[rev-vdW-DF2] monoclinic SbSe2 (C2/m, no. 12): direction-averaged hole mass mh (harmonic mean) = 0.300 m₀
[vdW-DF-C09] cubic RuMg2H6 (Fm-3m, no. 225), (111) slab, slab thickness = 11.4 Å (remark: doubtful: it includes the strain energy of another functional's geometry): surface energy γ = 0.76 J/m²